Simulation summary

With PBEsol on HSE06 geometries, we obtain for a regular Si-Si bond with added 2 F (charge 0; 0.6 Å into the Si from the interface; nearest its centre are Si at 1.3 Å, O at 1.6 Å and O at 1.6 Å) in a stack of SiO2 on Si(001) (model 3) (remark: atoms' shifts narrowly missed their lab check; one small model of the interface; atoms move off their sites) a defect-induced chemical shift of the oxygen 1s binding energy (initial state, one atom, higher-valued of 2 environments at 4.1 Å from the defect centre) of 0.05 eV, a defect-induced initial-state O 1s CLS of a single atom at 4.3 Å from the centre of the defect of -0.06 eV, a change in Si 2p binding energy on introducing the defect (initial-state model, single atom, lower in value of 2 kinds of site 4.3 Å from the defect centre) of -0.03 eV, a defect-induced chemical shift of the silicon 2p binding energy (initial state, one atom, higher-valued of 2 environments at 4.3 Å from the defect centre) of 0.18 eV, a defect-induced initial-state Si 2p CLS of a single atom at 4.7 Å from the centre of the defect of 0.01 eV and a defect-induced initial-state O 1s CLS of a single atom at 4.8 Å from the centre of the defect of -0.20 eV. With PBEsol on HSE06 geometries, we obtain for an O vacancy with added N (charge +4; spin moment 1 μB; 0.4 Å into the amorphous SiO2 from the interface; nearest its centre are N at 0.0 Å, O at 1.1 Å and In at 2.7 Å) in a stack of amorphous InGaZnO₄ with an amorphous SiO₂ overlayer (remark: atoms' shifts narrowly missed their lab check; one small model of the interface; includes a wider rearrangement of the stack; atoms move off their sites; the passivant doesn't stay bonded at the defect) a defect-induced initial-state O 1s CLS of a single atom at 3.7 Å from the centre of the defect of 0.59 eV, a defect-induced initial-state Si 2p CLS of a single atom at 3.7 Å from the centre of the defect of 1.21 eV, a defect-induced initial-state O 1s CLS of a single atom at 3.8 Å from the centre of the defect of 1.29 eV and a defect-induced initial-state Si 2p CLS of a single atom at 3.8 Å from the centre of the defect of 1.23 eV. Calculations on interstitial H (charge -1; 2.3 Å into the amorphous SiO2 from the interface; nearest its centre are H at 0.0 Å, Si at 1.4 Å and O at 2.1 Å) in a stack of monoclinic HfO₂(001) film on an amorphous SiO₂ substrate with PBEsol on HSE06 geometries (remark: atoms' shifts narrowly missed their lab check; one small model of the interface; includes a wider rearrangement of the stack; atoms move off their sites) yield a defect-induced initial-state O 1s CLS of a single atom at 2.8 Å from the centre of the defect of 0.79 eV, a defect-induced initial-state Si 2p CLS of a single atom at 3.1 Å from the centre of the defect of 0.01 eV, a defect-induced initial-state Hf 4f CLS of a single atom at 3.4 Å from the centre of the defect of -0.44 eV, a defect-induced initial-state O 1s CLS of a single atom at 3.4 Å from the centre of the defect of -1.23 eV, a defect-induced initial-state Si 2p CLS of a single atom at 3.4 Å from the centre of the defect of -0.56 eV and a defect-induced initial-state O 1s CLS of a single atom at 3.5 Å from the centre of the defect of -0.77 eV. With PBEsol on r²SCAN geometries, we obtain for Al on W's site (in the electrode's outer plane; nearest its centre are Al at 0.0 Å, O at 1.9 Å and W at 2.7 Å) in a stack of amorphous Al₂O₃ sandwiched between W(110) electrodes with 6.2 additional O atoms/nm² (remark: atoms' shifts narrowly missed their lab check; one small model of the interface; the stack has a lower, rebuilt form; includes a wider rearrangement of the stack) a defect-induced initial-state O 1s CLS of a single atom at 1.9 Å from the centre of the defect of -0.19 eV, a defect-induced W 4f XPS binding energy shift in the initial-state approximation, averaged over the 2 atoms forming the lower-valued of 2 sets located 2.7 Å from the center of the defect of -0.11 eV, a defect-induced chemical shift of the tungsten 4f binding energy (initial state, one atom, higher-valued of 2 environments at 2.7 Å from the defect centre) of -0.03 eV, a defect-induced W 4f XPS binding energy shift in the initial-state approximation, averaged over the 2 atoms forming the lower-valued of 2 sets located 2.8 Å from the center of the defect of -0.09 eV, a defect-induced chemical shift of the tungsten 4f binding energy (initial state, one atom, higher-valued of 2 environments at 2.8 Å from the defect centre) of 0.23 eV and a defect-induced initial-state Al 2p CLS of a single atom at 3.1 Å from the centre of the defect of -0.53 eV. With PBEsol on HSE06 geometries, we obtain for an O vacancy (charge +2; 0.7 Å into the amorphous SiO2 from the interface; nearest its centre are O at 2.1 Å, O at 2.4 Å and Hf at 2.5 Å) in a stack of orthorhombic Hf₀.₅Zr₀.₅O₂(100) slab supported on non-crystalline SiO₂ (remark: atoms' shifts narrowly missed their lab check; one small model of the interface; the alloy is an ordered stand-in; atoms move off their sites) a defect-induced initial-state O 1s CLS of a single atom at 2.1 Å from the centre of the defect of 0.63 eV, a defect-induced initial-state O 1s CLS of a single atom at 2.4 Å from the centre of the defect of 0.44 eV, a defect-induced initial-state Hf 4f CLS of a single atom at 2.5 Å from the centre of the defect of 0.28 eV, a defect-induced initial-state O 1s CLS of a single atom at 2.6 Å from the centre of the defect of 0.47 eV, a defect-induced initial-state O 1s CLS of a single atom at 2.7 Å from the centre of the defect of 0.72 eV and a change in Si 2p binding energy on introducing the defect (initial-state model, single atom, lower in value of 2 kinds of site 2.9 Å from the defect centre) of 0.54 eV. Calculations on a C dangling bond (backed by three Si, a C adatom on the hollow site) (charge -1; 0.4 Å into the amorphous SiO2 from the interface at the Si face (0001) of 4H-SiC; nearest its centre are C at 0.0 Å, Si at 1.9 Å and Si at 1.9 Å) in a stack of 4H-SiC with SiO₂ films on its polar faces (model 4) with PBEsol on HSE06 geometries (remark: atoms' shifts narrowly missed their lab check; one small model of the interface) yield a defect-induced O 1s XPS binding energy shift in the initial-state approximation, averaged over the 2 atoms forming the lower-valued of 2 sets located 3.6 Å from the center of the defect of -0.54 eV, a defect-induced chemical shift of the oxygen 1s binding energy (initial state, one atom, higher-valued of 2 environments at 3.6 Å from the defect centre) of -0.47 eV, a defect-induced initial-state O 1s CLS of a single atom at 3.7 Å from the centre of the defect of -0.48 eV, a defect-induced initial-state Si 2p CLS of a single atom at 3.7 Å from the centre of the defect of -0.56 eV, a defect-induced initial-state Si 2p CLS of a single atom at 3.8 Å from the centre of the defect of -0.53 eV and a defect-induced initial-state C 1s CLS of a single atom at 3.8 Å from the centre of the defect of -0.61 eV. With PBEsol on r²SCAN geometries, we obtain for La on Hf's site (2.9 Å into the amorphous HfO2 from the electrode's outer plane; nearest its centre are La at 0.0 Å, O at 2.3 Å and O at 2.3 Å) in a stack of amorphous HfO₂ layer between (001)-oriented TiN electrodes with an additional 5.2 oxygen atoms per square nanometre (remark: atoms' shifts narrowly missed their lab check; one small model of the interface; the stack has a lower, rebuilt form; includes a wider rearrangement of the stack; atoms move off their sites) a change in O 1s binding energy on introducing the defect (initial-state model, single atom, lower in value of 2 kinds of site 2.3 Å from the defect centre) of -0.43 eV, a defect-induced chemical shift of the oxygen 1s binding energy (initial state, one atom, higher-valued of 2 environments at 2.3 Å from the defect centre) of -0.37 eV, a change in O 1s binding energy on introducing the defect (initial-state model, single atom, lower in value of 2 kinds of site 2.4 Å from the defect centre) of -0.16 eV, a defect-induced chemical shift of the oxygen 1s binding energy (initial state, one atom, higher-valued of 2 environments at 2.4 Å from the defect centre) of -0.03 eV, a defect-induced initial-state O 1s CLS of a single atom at 2.5 Å from the centre of the defect of -0.16 eV and a change in O 1s binding energy on introducing the defect (initial-state model, single atom, lower in value of 2 kinds of site 2.6 Å from the defect centre) of -0.27 eV. With PBEsol on HSE06 geometries, we obtain for an O vacancy (charge +2; 0.5 Å into the amorphous Al2O3 from the interface; nearest its centre are O at 1.5 Å, Hf at 2.0 Å and Al at 2.0 Å) in a stack of amorphous Al₂O₃ with an amorphous HfO₂ overlayer (remark: atoms' shifts narrowly missed their lab check; one small model of the interface; includes a wider rearrangement of the stack) a defect-induced O 1s BE shift without final-state effects (mean of 2 atoms 3.5 Å from the defect center) of 0.34 eV, a defect-induced initial-state Hf 4f CLS of a single atom at 3.5 Å from the centre of the defect of 0.40 eV, a defect-induced initial-state O 1s CLS of a single atom at 3.6 Å from the centre of the defect of 0.23 eV and a defect-induced initial-state O 1s CLS of a single atom at 3.7 Å from the centre of the defect of 0.26 eV. With PBEsol on HSE06 geometries, we obtain for an O vacancy with added 2 F (charge 0; 0.8 Å into the amorphous In2O3 from the interface; nearest its centre are F at 1.1 Å, F at 1.4 Å and In at 1.8 Å) in a stack of amorphous In₂O₃ with an amorphous HfO₂ overlayer (remark: atoms' shifts narrowly missed their lab check; one small model of the interface) a defect-induced O 1s core-level binding energy shift (initial-state approximation, single atom at 2.8 Å from the defect centre, highest-valued of 3 groups there) of 0.23 eV, a defect-induced initial-state O 1s CLS of a single atom at 2.9 Å from the centre of the defect of 0.12 eV, a defect-induced initial-state O 1s CLS of a single atom at 3.1 Å from the centre of the defect of -0.10 eV, a defect-induced initial-state O 1s CLS of a single atom at 3.5 Å from the centre of the defect of -0.22 eV, a defect-induced initial-state O 1s CLS of a single atom at 3.6 Å from the centre of the defect of -0.01 eV and a defect-induced initial-state O 1s CLS of a single atom at 3.7 Å from the centre of the defect of -0.06 eV. With PBEsol on HSE06 geometries, we obtain for a Si dangling bond (backed by three Si) (charge 0; spin moment 1 μB; 0.7 Å into the Si from the Si/SiO2 interface at the channel's lower face; nearest its centre are Si at 0.0 Å, Si at 2.3 Å and Si at 2.3 Å) in a stack of (001) silicon with Al₂O₃ over an interlayer of SiO₂ (remark: atoms' shifts narrowly missed their lab check; one small model of the interface) a defect-induced initial-state O 1s CLS of a single atom at 3.7 Å from the centre of the defect of 0.02 eV, a defect-induced initial-state Si 2p CLS of a single atom at 3.7 Å from the centre of the defect of 0.01 eV, a defect-induced initial-state Si 2p CLS of a single atom at 3.8 Å from the centre of the defect of 0.01 eV, a defect-induced initial-state Si 2p CLS of a single atom at 3.9 Å from the centre of the defect of 0.01 eV, a defect-induced Si 2p BE shift without final-state effects (mean of 2 atoms 4.0 Å from the defect center) of -0.01 eV and a defect-induced initial-state O 1s CLS of a single atom at 4.0 Å from the centre of the defect of 0.01 eV. With PBEsol on HSE06 geometries, we obtain for interstitial H (charge +1; 4.8 Å into the amorphous SiO2 from the interface; nearest its centre are H at 0.0 Å, O at 1.0 Å and O at 1.4 Å) in a stack of SiO₂/strained-Si₀.₅Ge₀.₅(001) (in-plane lattice constant of Si) (remark: atoms' shifts narrowly missed their lab check; one small model of the interface; the alloy is an ordered stand-in) a defect-induced initial-state O 1s CLS of a single atom at 3.3 Å from the centre of the defect of 1.05 eV and a defect-induced O 1s BE shift without final-state effects (mean of 3 atoms 3.4 Å from the defect center) of 0.92 eV. With PBEsol on HSE06 geometries, we obtain for an O vacancy with added 2 F (charge +2; 0.9 Å into the amorphous HfO2 from the interface; nearest its centre are O at 0.8 Å, Hf at 1.8 Å and F at 1.9 Å) in a stack of amorphous InGaZnO₄ with an amorphous HfO₂ overlayer (remark: atoms' shifts narrowly missed their lab check; one small model of the interface; includes a wider rearrangement of the stack; atoms move off their sites) a defect-induced initial-state O 1s CLS of a single atom at 5.3 Å from the centre of the defect of 2.66 eV.